Calculated properties

compound  system  method  remark  ²⁷Al isotropic hyperfine coupling constant [MHz]  b(²⁷Al) = (A_∥ − A_iso)/2 [MHz]
alpha-Al2O3  Mg replacing Al paired with Hf replacing Al, charge +1, spin 1/2, about C1 symmetry, nucleus: Al with 6 O at 1.85 to 1.96 Å, 1.94 Å from the atom with the most spin  DD-PBE0 on HSE06 geometries  the isotropic part lacks core polarization  -14.0  0.88
wurtzite AlN  Mg replacing Al paired with Ca replacing Al, charge -1, spin 1/2, about Cs symmetry, nucleus: Al with 4 N at 1.87 to 1.90 Å, 4.5 Å from the atom with the most spin, mean of 2 alike  HSE06  rough, as it's sensitive to the k-mesh; the isotropic part lacks core polarization  3.41  1.43